Simulation summary

Calculations on one O2 molecule on free-standing pristine hexagonal bilayer SiO2 (in its physisorption well) with RPBE-D3(0) on r2SCAN+rVV10 geometries yield a net spin moment of 2 μB.
With r²SCAN, we obtain for an In atom (bonded to 6 O; 2.92 Å from the defect) at interstitial H (charge -1; as H on metal; nearest metals In at 1.8 Å, Ga at 2.7 Å, In at 2.9 Å, Ga at 3.3 Å and Ga at 3.7 Å) in a-InGaZnO (In:Ga:Zn = 2:2:1) (remark: such values missed their lab check, which had only other elements; a learned potential made the glass; usually not the lowest form at this charge; includes a lasting rearrangement of the glass) a quadrupole coupling C_Q of ¹¹⁵In of -282 MHz and a field-gradient asymmetry η of 0.50.